Calculated properties

Compound, Symmetry, Method, net magnetization [μ_B/atom]
ZnBeS2, Pca21, r2SCAN, 0.00